{"compound": "Hf5Si3", "space_group": "P63/mcm, No. 193", "method": "PBEsol + SOC", "resistivity temperature coefficient α at 300 K [% per K]": 0.36, "ρ(77 K) [micro-ohm cm]": 6.8, "300 K resistivity of a 8 nm line along the most conductive of the three axes [micro-ohm cm]": 37, "current-weighted electron mean free path at 300 K [nm]": 6.1, "τ_Drude (300 K) [fs]": 15, "electronic thermal conductivity κe at 300 K estimated using the Wiedemann-Franz law [W/mK]": 18}
{"compound": "HoCd3", "space_group": "Cmcm, No. 63", "method": "DFT (r2SCAN)", "resistivity temperature coefficient α at 300 K [% per K]": 0.34, "ρ(77 K) [micro-ohm cm]": 4.0, "300 K resistivity of a 8 nm line along the most conductive of the three axes [micro-ohm cm]": 26, "current-weighted electron mean free path at 300 K [nm]": 9.3, "τ_Drude (300 K) [fs]": 12, "electronic thermal conductivity κe at 300 K estimated using the Wiedemann-Franz law [W/mK]": 40}
{"compound": "Pt5InSi", "space_group": "P4/mmm", "method": "PBEsol + SOC", "resistivity temperature coefficient α at 300 K [% per K]": 0.35, "ρ(77 K) [micro-ohm cm]": 4.6, "300 K resistivity of a 8 nm line along the most conductive of the three axes [micro-ohm cm]": 36, "current-weighted electron mean free path at 300 K [nm]": 8.1, "τ_Drude (300 K) [fs]": 14, "electronic thermal conductivity κe at 300 K estimated using the Wiedemann-Franz law [W/mK]": 31}
{"compound": "LaPdAg2", "space_group": "Cmcm, No. 63", "method": "DFT (r2SCAN)", "resistivity temperature coefficient α at 300 K [% per K]": 0.34, "ρ(77 K) [micro-ohm cm]": 5.6, "300 K resistivity of a 8 nm line along the most conductive of the three axes [micro-ohm cm]": 32, "current-weighted electron mean free path at 300 K [nm]": 8.2, "τ_Drude (300 K) [fs]": 14, "electronic thermal conductivity κe at 300 K estimated using the Wiedemann-Franz law [W/mK]": 29}